Computed values

HSE06 hybrid DFT run on In2GaAl2P5 (R3m) finished: theoretical E_gap = 2.02 eV